crystal  space group  case  functional  remark  defect formation energy [eV]
WTlOBr₄  C2/m  neutral V_O defect, 28-atom cell, chemical potentials of the pure elements  BEEF-vdW  doubtful: it includes the strain energy of another functional's geometry  5.49
HfPt3S2Se6  Cm  neutral Se vacancy (site 4 of 6), 24-atom cell, from the pure elements  PET-MAD-S 1.6+D3(BJ) (machine-learned potential)  -  2.54
Mg4CdZnO6  C2/m  neutral Zn vacancy, 48-atom cell, from the pure elements  BLYP  doubtful: it includes the strain energy of another functional's geometry  3.95
ordered Mg₀.₂₅Cd₀.₃₇₅Zn₀.₃₇₅O  Pm  neutral Mgᵢ defect, 32-atom cell, chemical potentials of the pure elements  SevenNet-l3i5 (machine-learned potential)  -  -0.25
Sc₄BiTe₂Se  P2/m  neutral Bi_Sc defect (next to 2 Bi, 1 Se and 3 Te), 32-atom cell, chemical potentials of the pure elements  r2SCAN+SOC  doubtful: it includes the strain energy of another functional's geometry  3.37
ordered Ge₁.₂₅Si₁.₇₅C  P1  neutral V_Ge defect (site 4 of 5), 32-atom cell, chemical potentials of the pure elements  BEEF-vdW  doubtful: it includes the strain energy of another functional's geometry  -0.45
CaRhGe2  C2/m  neutral Ge vacancy (site 3 of 3), 32-atom cell, from the pure elements  WC  doubtful: it includes the strain energy of another functional's geometry  2.01
Rb₃K₂AgSb₂  R-3m  neutral V_Sb defect, 32-atom cell, chemical potentials of the pure elements  PBEsol  -  2.81
Sn2Ge2SeTe3  R3m  neutral Se-on-Sn antisite (3-fold site), 32-atom cell, from the pure elements  LDA  doubtful: it includes the strain energy of another functional's geometry  1.66
La₆As₃TeSe₂  P-1  neutral V_La defect (next to 3 As, 1 Se and 2 Te), 36-atom cell, chemical potentials of the pure elements  r²SCAN  -  3.27
ordered Zr₀.₅Ti₀.₅Sb  P2₁  neutral Zr_Sb defect (next to 6 Sb, 3 Ti and 4 Zr), 32-atom cell, chemical potentials of the pure elements  PET-OMAD-S (machine-learned potential)  -  1.65
BaSrZnAl  R3m  neutral V_Sr defect, 28-atom cell, chemical potentials of the pure elements  HSE06  doubtful: it includes the strain energy of another functional's geometry  1.93
In3Ga3As4Sb2  Pm  neutral Ga vacancy (site 3 of 3), 24-atom cell, from the pure elements  r²SCAN  -  2.24
La₂PdZn₄Ga₃  P-4m2  neutral V_La defect, 30-atom cell, chemical potentials of the pure elements  MACE-MPA-0 (machine-learned potential)  -  3.58
V6Ge2P  P31m  neutral V vacancy (14-fold site), 27-atom cell, from the pure elements  OFR2  doubtful: it includes the strain energy of another functional's geometry  1.23
Zn6SeTe5  Pm  neutral Te vacancy (site 1 of 5), 24-atom cell, from the pure elements  PBEsol  -  3.26
Ag₃SbF₁₂  P-1  neutral V_F defect (site 6 of 6), 32-atom cell, chemical potentials of the pure elements  BEEF-vdW  doubtful: it includes the strain energy of another functional's geometry  2.91
ordered TiW₀.₅Mo₀.₅Te₄  Pmm2  neutral V_Te defect (next to 1 Mo and 2 Ti), 24-atom cell, chemical potentials of the pure elements  HSE06  doubtful: it includes the strain energy of another functional's geometry  1.36
ordered In₀.₆₂₅Ga₀.₂₅Al₀.₁₂₅N  P3m1  neutral V_N defect (site 7 of 8), 48-atom cell, chemical potentials of the pure elements  HSE06  doubtful: it includes the strain energy of another functional's geometry  1.90
MgLaCuZn  F-43m  neutral Zn-on-Mg antisite, 32-atom cell, from the pure elements  HSE06  doubtful: it includes the strain energy of another functional's geometry  0.18
Hf5MoSi4  P4/m  neutral Mo interstitial, 30-atom cell, from the pure elements  PET-MAD-S 1.6 (machine-learned potential)  -  4.66
Ga2Al2P3Sb  C2  neutral Sb-on-Al antisite, 32-atom cell, from the pure elements  PET-OMat-S (machine-learned potential)  -  2.36
BaAu₂GeSn  P4/nmm  neutral Baᵢ defect, 30-atom cell, chemical potentials of the pure elements  PET-OMAD-S (machine-learned potential)  -  2.26
NbVCo₂Ge₂  Pm  neutral vanadium antisite on the Nb site (site 4 of 4), 48-atom cell, chemical potentials of the pure elements  rVV10  doubtful: it includes the strain energy of another functional's geometry  0.01